Compound; Space group; Theory; Remark; Excess enthalpy over a mechanical mixture of P-6m2 HfNbN2 and P-6m2 ZrNbN2 [meV per atom]
HfZr3Nb4N8; #187; DFT-LDA; doubtful: it includes the strain energy of another functional's geometry; 0.349